Calculated properties

- tetragonal As5Ga5Si2 (001) [No. 114]: r2SCAN meta-GGA surface energy 0.57 J/m²
- rhombohedral AlGe4In7Li4Sb4 [No. 160]: r2SCAN+rVV10 density 5.28 g/cm³, energy above competing phases 19 meV/atom
- tetragonal Au4HfZr (111) [No. 123]: r2SCAN meta-GGA surface energy 1.48 J/m²
- tetragonal Ba8HfO24Ti7 [No. 107]: MPB, on r2SCAN with the gap of HSE06 least pitch of two waveguides at 532 nm 721 nm